Computed values

HSE gives KCu₂PS₄ (space group P3₂21, #154) a formation energy of -0.6 eV/atom.

r²SCAN predicts that PaB₂C (space group R-3m, #166) has a calculated energy gap of 0.0 eV.

GGA-PBEsol predicts that Cu2WMoO8 (space group P-1) has a ρ of 6.69 g/cm³.

r²SCAN gives the (10-11) surface of Sr2Ir5Ga2 (space group R-3m) (remark: on (10−11), next to Ir and Sr) a r2SCAN N₂* dissociation barrier of 1.59 eV, a r2SCAN TS energy for N₂ dissociation relative to the gas-phase molecule and clean surface of -0.60 eV and a r2SCAN final-state (FS) energy of N₂ split into neighbouring adsorbates of -1.89 eV.

r2SCAN+rVV10, without spin-orbit coupling, over all directions predicts that ZnTi2O2(AsO4)2 (space group P21/c) has a CBM effective mass of 6.30 m_e.

r²SCAN gives the (310) surface of TiGe2O6 (space group Pbcn) an E_surf of 1.2 J m⁻².

r²SCAN gives Ca₃Th₃F₁₆ (space group P321, #150) an electronic part of the relative permittivity at the r²SCAN level of 3.15.

r²SCAN gives Sr3Nb2O7 (space group I4/mmm) a net magnetization of 0.0 Bohr magnetons per atom.

r²SCAN predicts that Ba₂GeSi₇O₁₈ (space group P1, #1) has a calculated energy gap of 5.1 eV.

r2SCAN+rVV10 predicts that the BaSr₃Te₂Se₂ (111) surface (space group P4/nmm, #129) has an E_surf of 0.5 J m⁻².

HSE gives Hf₃Zr₃Mo₄N₆S₈Br₄F₂ (space group P3, #143) a calculated energy gap of 2.2 eV.

r²SCAN gives Ag₂₃RhSnSb₇O₃₂ (space group C2, #5) a ρ of 7.66 g/cm³, a formation energy ΔEcp relative to the most competing phases of 43 meV atom⁻¹, a cohesive energy Ec of 3.64 eV/atom and a N(EF) of 0.04 per eV per atom.